Calculated properties

When orthorhombic Al2SSe2 in #44 is calculated with rev-vdW-DF2, the isotropic aggregate VS is 2.545 km s⁻¹ and the ΘD (elastic) is 291.7 K.
When monoclinic Ni8AgAu in #10 is calculated with SevenNet-0 (machine-learned potential), the isotropic aggregate VS is 2.134 km s⁻¹ and the ΘD (elastic) is 309.0 K.
When tetragonal Cr2IrAu5 in #139 is calculated with MACE-MPA-0 (machine-learned potential), the isotropic aggregate VS is 1.699 km s⁻¹ and the ΘD (elastic) is 222.4 K.
We ran SevenNet-l3i5 (machine-learned potential) on monoclinic ordered AlTe0.5Se0.5 in #5 and found that its isotropic aggregate VS is 2.597 km s⁻¹ and its ΘD (elastic) is 304.4 K.